rhombohedral Ag12 Pd5 Sr2 (space group R-3m)
functional: r2SCAN
mean Sr Bader volume: 19.3 Å3
mean Pd Bader volume: 18.0 Å3
mean Ag Bader volume: 19.5 Å3

trigonal Rb2ZrF6 (rubidium hexafluorozirconate) (space group P-3m1)
functional: r2SCAN
number of electrons in occupied 4p states per Rb atom: 6.0
band center ε_4p − E_VBM of occupied Rb states: -6.25 eV
number of electrons in occupied 4d states per Zr atom: 1.5
band center ε_4d − E_VBM of occupied Zr states: -1.93 eV
number of electrons in occupied 2p states per F atom: 5.6
band center ε_2p − E_VBM of occupied F states: -0.87 eV